Calculated properties

freestanding HfO₂ thin film with (111) surfaces and 5 cation layers derived from the cubic P-43m structure, in-plane lattice relaxed, with areas as cut, bare, held to its symmetry | r2SCAN+rVV10 (remark: not checked against measurements; keeps its phase only while its symmetry is held) | spacing between cation layers 1 and 2 (counted from the face with the higher vacuum level) 3.000 Å | spacing between cation layers 2 and 3 (counted from the face with the higher vacuum level) 3.067 Å | spacing between cation layers 3 and 4 (counted from the face with the higher vacuum level) 3.076 Å | spacing between cation layers 4 and 5 (counted from the face with the higher vacuum level) 3.070 Å
the gas-phase dissociation InCl2(NMe2)⁺ → InCl(NMe2)⁺ (as loosely held pieces) + Cl | ωB97M-V//ωB97X-D3(BJ) (remark: not checked against measurements) | dissociation energy at 0 K 1.06 eV
clean NiAl(110) surface, C atom (bonded to 2 C and N) of intact adsorbed aniline, areal coverage of 1.08 per square nanometer | r2SCAN on r2SCAN+rVV10 geometries | Bader charge of C (ground state) 0.22 e | Bader charge of C (with the core hole, counting its charge) -0.90 e | adsorbate's gain of Bader electrons with the core hole (which overstates the charge transfer) 0.64
the reaction Mo(PhMe)* + O* → Mo(cyclo[C(CH2)CHCHCHCHCH])* + OH* on Mo(110) | harmonic transition-state theory on optB88-vdW//rev-vdW-DF2 (remark: the same calculation in rev-vdW-DF2 missed its lab check on barriers; the barrier may be far too high, as the path may not begin at the reactant's lowest pose) | log10 of the forward rate constant in s⁻¹ (200 °C, per site at unit coverages) -7.8 | log10 of the forward rate constant in s⁻¹ (300 °C, per site at unit coverages) -4.2 | log10 of the forward rate constant in s⁻¹ (400 °C, per site at unit coverages) -1.7 | log10 of the backward rate constant in s⁻¹ (300 °C, per site at unit coverages) 0.1
gaseous ZrMeF, name: fluoro(methyl)zirconium | B2GP-PLYP-D3(BJ)//ωB97X-D3(BJ) (remark: not checked against measurements; spin-contaminated) | anion vertical detachment energy 0.81 eV
orthorhombic Hf₀.₅Zr₀.₅O₂ (Pbcn, nonpolar) doped with 6.25 cation% Sc and 3.12 anion% F, zero stress, one Hf₁₅Zr₁₅Sc₂O₆₂F₂ special quasirandom structure (SQS) | DFT-r2SCAN (remark: not checked against measurements) | energy relative to the polar Pca21 phase 53.8 meV per formula unit
reaction Ni(Me-amd)2* → Ni(Me-amd)* + Me-amd* on Ni/Si-terminated NiSi(111), Me-amd: N,N'-dimethylacetamidinate | harmonic transition-state theory on rev-vdW-DF2 (remark: this method missed its lab check on barriers) | log10 of the forward rate constant in s⁻¹ (200 °C) 10.7 | log10 of the forward rate constant in s⁻¹ (300 °C) 11.1 | log10 of the forward rate constant in s⁻¹ (400 °C) 11.3 | log10 of the backward rate constant in s⁻¹ (300 °C, per site at unit coverages) -0.2 | log10 of the reaction probability per collision from the gas (300 °C) 0.0
an adlayer of atomic B on Rh(211), 1.07 nm² cell | optB88-vdW//rev-vdW-DF2 (remark: the surface itself rearranges; lies above a mixture of thinner and denser layers in rev-vdW-DF2) | mean formation energy per adsorbate (5.6 per nm², against BH3(g) and H2(g)) -1.72 eV | mean formation energy per adsorbate (11.2 per nm², against BH3(g) and H2(g)) -1.59 eV
an adatom of O on free-standing monolayer 1T-SnSe2 | dielectric-dependent range-separated hybrid r2SCAN (remark: the same atoms are lower as another defect; such values missed their lab check) | transition level above valence band (+2/0) 0.44 eV | transition level below conduction band (+2/0) 1.92 eV | transition level relative to the vacuum level (+2/0) -6.61 eV
amorphous Al2O3 with 7.2 OH per nm², 1,2-ethanedithiol adsorbed, 1.11 nm² cell | transition-state theory on HSE06-D3(BJ)//r2SCAN+rVV10 (remark: not checked against measurements; one patch of a glass that a learned potential made; the slab has a lower form) | Arrhenius activation energy of molecular desorption (250 °C) 1.01 eV | log10 of the rate constant of molecular desorption in s⁻¹ (150 °C) 6.0 | log10 of the rate constant of molecular desorption in s⁻¹ (250 °C) 8.3 | log10 of the rate constant of molecular desorption in s⁻¹ (350 °C) 9.9 | log10 of the rate constant of molecular desorption in s⁻¹ (450 °C) 11.0
the aqueous reaction H2SO4 + Si(OH)3(N(SiH3)2) → Si(OH)3(OS(O)2(OH)) + SiH3(NHSiH3), undissociated molecules at 1 mol/L in pure water, no explicit solvent | LC-ωPBE-D3(BJ)/SMD//B3LYP-D4 (remark: checked against only a few measurements) | Gibbs energy of reaction at 25 °C -21.3 kJ/mol
the gas-phase reaction [Mg(OSiMe3)2]2 → 2 Mg(OSiMe3)2 | a collision-limit estimate on PBE0-D3(BJ) (remark: not checked against measurements) | log10 of an upper bound on the high-pressure rate constant in s⁻¹ (200 °C) -10.8 | log10 of an upper bound on the high-pressure rate constant in s⁻¹ (300 °C) -5.2 | log10 of an upper bound on the high-pressure rate constant in s⁻¹ (400 °C) -1.4
OH* → H* + O* on Al/Rh-terminated RhAl(110) | r2SCAN+rVV10//rev-vdW-DF2 (remark: the same calculation in rev-vdW-DF2 missed its lab check) | activation barrier from the adsorbed reactant 0.89 eV
clean Si(001)-2×1, reaction SbH3(g) → SbH2* + H* (dissociative adsorption; SbH2 goes to the Si atom and H to the Ge atom) at the two atoms of one dimer (bare Si and bare Ge), 2.36 nm² cell | r2SCAN+rVV10 | Sb-Si distance at the transition state (a bond that the reaction forms) 2.59 Å | H-Ge distance at the transition state (a bond that the reaction forms) 2.14 Å | Sb-H distance at the transition state (a bond that the reaction breaks) 1.84 Å | lower bound on the transition state's imaginary frequency 768 cm-1
gas-phase dissociative electron attachment e⁻ + SiCl2(OSiMe3) → SiCl(OSiMe3) + Cl⁻ | ωB97M-V//ωB97X-D3(BJ) (remark: not checked against measurements) | thermochemical threshold energy at 0 K -0.94 eV
monoclinic ZrO2 (P21/c), Cu on Zr's site, charge 0, spin 1/2, about C1 symmetry, nucleus: Zr with 7 O at 2.04 to 2.27 Å, 4.74 Å from the atom with the most spin | DFT-HSE06 (remark: hardly checked against measurements for such a metal; the isotropic part lacks core polarization) | axial ⁹¹Zr hyperfine coupling b (A∥ = a + 2b) -0.66 MHz
gas-phase protolysis Cu(Me-amd) + CH3OH → Cu(CH3O) + HMe-amd, HMe-amd: N,N'-dimethylacetamidine, Me-amd: N,N'-dimethylacetamidinate | ωB97X-D3(BJ) | Cu-N distance (reacting bond in the first reactant) 2.03 Å | Cu-N Mayer bond order (reacting bond in the first reactant) 0.94 | Hirshfeld charge on the Cu in the first reactant 0.38 e | H-O distance (reacting bond in the second reactant) 0.96 Å | H-O Mayer bond order (reacting bond in the second reactant) 0.98
bare Ru(0001), reaction HfCl4 → HfCl3* + Cl* at a full inhibitor layer of 1-hexyne (bound by BuCCH → C6H9* + ½ H2; 6.3 per nm²), less one molecule per cell,, 1.57 nm² cell | optB88-vdW//r2SCAN+rVV10 (remark: not checked against measurements; from a constrained structure, not a true saddle; the top may be a constrained point on the way into the layer) | transition-state energy (relative to the separated reactants) 0.86 eV | activation barrier (from the adsorbed state) 1.35 eV | shift of the transition-state energy by the inhibitor (inhibited less uninhibited surface, each at its best site) 3.10 eV
InGaZnO₄ in a low-density amorphous state at 5.24 g/cm³, H atom (neighbours Ga at 1.62 Å (which has 3 O), Zn at 1.73 Å (3 O); nearest O at 2.69 and 2.69 Å) at an O vacancy holding one H (charge +1; as H on metal; the missing O was bonded to 1 In, 1 Ga and 1 Zn; nearest metals Ga at 1.6 Å, Zn at 2.1 Å, In at 2.5 Å, Zn at 3.0 Å and In at 3.6 Å) | LAK on r2SCAN geometries (remark: such values missed their lab check, which had only other elements; a learned potential made the glass) | quadrupole coupling C_Q of ²H 0.086 MHz | field-gradient asymmetry η 0.23
gaseous Al(SiH3)⁻, doublet, anion of: (silyl)aluminium | ωB97X-D3(BJ) | Al-Si distance 2.542 Å
CH₂NC* → CH₂* + CN* reaction on silicon-terminated MnP-type RhSi(011) (axes b < a < c) | RPBE//rev-vdW-DF2 | activation barrier from the adsorbed reactant 1.31 eV
gas-phase dissociation GaEt2Cl⁺ → GaEtCl + C2H5⁺ | ωB97M-V//ωB97X-D3(BJ) (remark: not checked against measurements) | dissociation energy at 0 K 2.19 eV
C-on-Se substitutional defect in unsupported monolayer 2H-WSe₂ subjected to 2% equibiaxial compression | r2SCAN+rVV10 (remark: not checked against measurements) | formation energy when neutral (from graphite and solid Se) 3.01 eV
c-Si, substitutional B atom adjacent to a Cr interstitial, charge 0, spin 5/2, about C3v symmetry, nucleus: Si with 4 Si at 2.34 to 2.36 Å, 4.81 Å from the atom with the most spin, mean of 3 alike | PBEsol on HSE06 geometries | net spin on the atom (in its Voronoi cell) 0.029 electrons